Within r2SCAN+rVV10, an F atom (in C4F6; bonded to C, and to Ti of the surface; one of 2 alike) of reacted octafluorocyclobutane (split into C4F6 (on Ti) and 2 × F (on Ti)) on bare TiN(100) (coverage 0.86 per nm²) (remark: other products may be lower) is found to have a bond length F-C of 1.38 Å, a bond length F-Ti (to the surface) of 2.40 Å and a height above the adsorbate-free surface's top heavy atom of 2.3 Å.
Within r2SCAN+rVV10, an F atom (in a molecule with no bond to the surface; bonded to C; one of 3 alike) of intact adsorbed CF3COOH on am-SiO$_2$ with a surface OH concentration of 4.1 per nm² (surface concentration Γ = 0.69 nm⁻²) (remark: one small patch, and a learned potential made the glass; the surface is metastable, as it has a lower form) is found to have a bond length F-C of 1.33 Å and a height above the adsorbate-free surface's top heavy atom of -1.2 Å.